Computed values

r²SCAN+rVV10 gives a neutral Fe-on-Nb antisite in FeNbF6 (space group Fm-3m) (32-atom cell, from the pure elements) (remark: doubtful: the run may have ended in a false, metastable or unconverged electronic or spin state) a formation energy E_f of 1.79 eV.
PET-MAD-S 1.6 (machine-learned potential) gives a neutral vanadium vacancy (Vac_V) in V3TaTi4C4 (space group R3m) (24-atom host supercell, chemical potentials taken from the elemental phases) a formation energy E_f of 4.38 eV.
HSE06 gives a neutral Au-on-Al antisite (Au_Al) (8-fold site) in Al3Au8La3 (space group P-1) (28-atom host supercell, chemical potentials taken from the elemental phases) (remark: doubtful: it includes the strain energy of another functional's geometry) a formation energy E_f of 1.03 eV.
HSE06 predicts that a neutral Au vacancy (V_Au) (6-fold site) in Ga2AgAu7Sb2 (space group I4/mmm) (24-atom host supercell, chemical potentials taken from the elemental phases) (remark: doubtful: it includes the strain energy of another functional's geometry) has a formation energy E_f of 0.92 eV.
PBEsol gives a neutral Ge vacancy (V_Ge) in CoYGe (space group P4/nmm) (24-atom host supercell, chemical potentials taken from the elemental phases) a formation energy E_f of 3.39 eV.
HSE06 gives a neutral Sn-on-Te antisite (Sn_Te) (7-fold site) in Sn2BaCs2Te4 (space group C2/m) (27-atom host supercell, chemical potentials taken from the elemental phases) a formation energy E_f of 2.90 eV.
PBEsol gives a neutral H interstitial in Mn2RhSe4 (space group P1) (35-atom cell, from the pure elements) a formation energy E_f of 0.80 eV.
LDA predicts that a neutral O vacancy (V_O) in Cu6CaO8 (space group Fm-3m) (30-atom host supercell, chemical potentials taken from the elemental phases) (remark: doubtful: it includes the strain energy of another functional's geometry) has a formation energy E_f of 2.61 eV.
optPBE-vdW predicts that a neutral Sb interstitial (Sb_i) in BiPd4La2Sb3 (space group P-4m2) (30-atom host supercell, chemical potentials taken from the elemental phases) (remark: doubtful: it includes the strain energy of another functional's geometry) has a formation energy E_f of 2.18 eV.
optB88-vdW gives a neutral Au vacancy (V_Au) in AuCo2S4 (space group I4_1/amd) (28-atom host supercell, chemical potentials taken from the elemental phases) (remark: doubtful: it includes the strain energy of another functional's geometry) a formation energy E_f of 0.58 eV.
PET-OMat-S (machine-learned potential) gives a neutral Fe vacancy (V_Fe) (next to 8 Fe) in Al2GaFe5 (space group I4/mmm) (32-atom host supercell, chemical potentials taken from the elemental phases) a formation energy E_f of 1.61 eV.
r²SCAN predicts that a neutral Nb vacancy (V_Nb) in Nb2ScSi2 (space group P4/mbm) (30-atom host supercell, chemical potentials taken from the elemental phases) has a formation energy E_f of 3.74 eV.
r²SCAN+rVV10 gives a neutral Ni-on-Hf antisite (Ni_Hf) in Al3Ni4Hf (space group R-3m) (32-atom host supercell, chemical potentials taken from the elemental phases) (remark: doubtful: it includes the strain energy of another functional's geometry) a formation energy E_f of 1.30 eV.
PET-MAD-S 1.6 (machine-learned potential) predicts that a neutral Te vacancy (V_Te) (next to 1 Hf and 2 Ti) in a sheet of TiHf2Se2Te4 (27-atom host supercell, chemical potentials taken from the elemental phases) has a formation energy E_f of 1.70 eV.
r²SCAN+SOC predicts that a neutral N vacancy (V_N) (next to 2 Mo and 3 Zr) in MoZrN2 (space group P-6m2) (32-atom host supercell, chemical potentials taken from the elemental phases) has a formation energy E_f of 1.97 eV.
r²SCAN predicts that a neutral Cr-on-N antisite (Cr_N) in Cr3N (space group P312) (24-atom simulation cell, N-rich chemical potentials) (remark: doubtful) has a formation energy E_f of 6.05 eV.
r²SCAN predicts that a neutral Th interstitial (Th_i) in thorium disulphide (space group Fm-3m) (48-atom simulation cell, S-rich chemical potentials) has a formation energy E_f of 6.82 eV.
optPBE-vdW gives a neutral Ga vacancy (V_Ga) (5-fold site) in Ga9Pt2Ca3 (space group C2/m) (28-atom host supercell, chemical potentials taken from the elemental phases) (remark: doubtful: it includes the strain energy of another functional's geometry) a formation energy E_f of 1.00 eV.
HSE06 predicts that a neutral As vacancy (V_As) (next to 3 Ga and 1 In) in Ga3In2As3Sb2 (space group Cm) (30-atom host supercell, chemical potentials taken from the elemental phases) (remark: doubtful: it includes the strain energy of another functional's geometry) has a formation energy E_f of 3.36 eV.
HSE06+D3(BJ) predicts that a neutral Se vacancy (V_Se) (site 5 of 5) in Sn2Hf3Se5Te5 (space group P1) (30-atom host supercell, chemical potentials taken from the elemental phases) (remark: doubtful: it includes the strain energy of another functional's geometry) has a formation energy E_f of 3.97 eV.
PET-OMat-S (machine-learned potential) predicts that a neutral Sc-on-Pt antisite (Sc_Pt) (next to 2 Si) in Pt7Sc3Si4 (space group P-1) (28-atom host supercell, chemical potentials taken from the elemental phases) has a formation energy E_f of 0.70 eV.
PBEsol predicts that a neutral Te vacancy (V_Te) in Al2SrTe4 (space group I422) (28-atom host supercell, chemical potentials taken from the elemental phases) has a formation energy E_f of 2.34 eV.
PET-OMat-S (machine-learned potential) predicts that a neutral Mn-on-Zr antisite (Mn_Zr) in Mn4NbZr (space group F-43m) (24-atom host supercell, chemical potentials taken from the elemental phases) has a formation energy E_f of 0.91 eV.
MACE-MPA-0 (machine-learned potential) gives a neutral Sr vacancy (18-fold site) in Sr5Ga9 (space group C2/m) (42-atom cell, Sr-rich) a formation energy E_f of 1.00 eV.
PET-OMat-S+D3(BJ) (machine-learned potential) predicts that a neutral interstitial C atom (C_i) in Ag5AuTe8 (space group I-4) (28-atom host supercell, chemical potentials taken from the elemental phases) has a formation energy E_f of 3.47 eV.
PET-OMat-S (machine-learned potential) gives a neutral Ba vacancy (14-fold site) in Ba3Au (space group Cmcm) (24-atom cell, Au-rich) a formation energy E_f of 0.44 eV.
SOGGA gives a neutral Ge-on-Si antisite (Ge_Si) (site 3 of 5) in Sn2Si5C2Ge5 (space group P1) (28-atom host supercell, chemical potentials taken from the elemental phases) (remark: doubtful: it includes the strain energy of another functional's geometry) a formation energy E_f of 0.26 eV.
PBEsol predicts that a neutral Pt-on-Sc antisite (4-fold site) in Sc6PtSe2 (space group P-62m) (27-atom cell, from the pure elements) has a formation energy E_f of -0.70 eV.
r²SCAN predicts that a neutral Se interstitial (Se_i) in BiAcK2Se4 (space group P2/m) (32-atom host supercell, chemical potentials taken from the elemental phases) has a formation energy E_f of 0.62 eV.
HSE06 predicts that a neutral In-on-Al antisite (In_Al) in AlIn2PAs2 (space group P-3m1) (24-atom host supercell, chemical potentials taken from the elemental phases) (remark: doubtful: it includes the strain energy of another functional's geometry) has a formation energy E_f of 0.45 eV.
r²SCAN gives a neutral In-on-Mn antisite (In_Mn) in InMnV6 (space group Pm-3) (32-atom host supercell, chemical potentials taken from the elemental phases) a formation energy E_f of -0.05 eV.
HSE06 predicts that a neutral C vacancy (V_C) (site 3 of 6) in TaZrC2 (space group P3m1) (36-atom host supercell, chemical potentials taken from the elemental phases) (remark: doubtful: it includes the strain energy of another functional's geometry) has a formation energy E_f of 0.55 eV.